Simulation summary

fully passivated Si(100)-2×1 with one NH2 on each dimer atom along one side of the row and one H on each along the other, band of the Si-N stretch of NH2 bonded to Hf and Si (one mode per cell) at the reacting site after the step N-H* + HfCl4 → N-HfCl3* + HCl, 1.2 nm² surface cell | r2SCAN+rVV10 (remark: the product may have lower forms) | ⟨d⟩ of the stretching bonds: 1.832 Å | Cartesian IFC between the bonded atoms in the bond direction: 11.7 eV/Å² | contrib. of named motion to band: 57 %
clean β-Si3N4(0001) surface, band of the C-H stretch of CH2 bonded to C and N (the 3rd highest in wavenumber of 3 such; one mode per cell) at the reacting site after the step Hf(NEtMe)4 → Hf(NEtMe)3* + NEtMe*, 1.5 nm² surface cell | rev-vdW-DF2 (remark: the product may have lower forms) | ⟨d⟩ of the stretching bonds: 1.120 Å
amorphous SiO2 surface carrying 4.1 × 10¹⁴ OH/cm², band of the symmetric C-H stretch of CH3 bonded to C (3 modes per cell) at the reacting site before the step O-H* + O-Hf(NEtMe)3* → (O)2Hf(NEtMe)2* + HNEtMe (earlier: Hf(NEtMe)4 binds at O-H and loses NEtMe as HNEtMe), 1.5 nm² surface cell | rev-vdW-DF2 (remark: one small patch, and a learned potential made the glass) | ⟨d⟩ of the stretching bonds: 1.103 Å